Within r2SCAN, the (211) facet of inverse perovskite Ba3PbO is found to have a surface energy σ of 0.55 J m-2.
The (11-20) facet of Zn2AlAsS2 (P3m1) was studied in r2SCAN, where its surface energy σ equals 0.61 J m-2.
Within r2SCAN, the (113) facet of TaNi6Ga (P4/mmm) (nonmagnetic calculation) is found to have a surface energy σ of 2.46 J m-2.
The (01-2) facet of Sr5Al10Si14O48 (P1) was studied in r2SCAN (remark: may be polar), where its surface energy σ equals 1.38 J m-2.
Within r2SCAN, the (001) facet of Mg4CuIn3 (P4/mmm) is found to have a surface energy σ of 0.75 J m-2.
The (102) facet of Sc3IrSi3 (Pnma) was studied in r2SCAN, where its surface energy σ equals 1.70 J m-2.
Within r2SCAN, the (310) facet of Cu4Ag (I4/m) is found to have a surface energy σ of 1.47 J m-2.
The (1-10) surface of Ca35TaN12Te18 (P1) was studied in r²SCAN+rVV10 (remark: may be polar), where its surface energy σ equals 0.89 J m-2.
The (10-10) surface of ScAlCO (P63mc) was studied in r2SCAN (remark: may be polar), where its surface energy σ equals 2.95 J m-2.
The (103) facet of SrBe2N2 (I4/mcm) was studied in r2SCAN, where its surface energy σ equals 1.21 J m-2.
The (101) facet of MgIrIn (Pmmm) was studied in r2SCAN, where its surface energy σ equals 1.33 J m-2.
The (170) surface of HoNiGa2 (Cmcm) (no spin) was studied in r2SCAN, where its surface energy σ equals 1.47 J m-2.